Ti3Co3SiGe2 (P-6, No. 174) | LDA (remark: doubtful: it includes the strain energy of another functional's geometry) | enthalpy of mixing ΔH_mix from the P31m end members TiCoGe and TiCoSi 4.055 meV per atom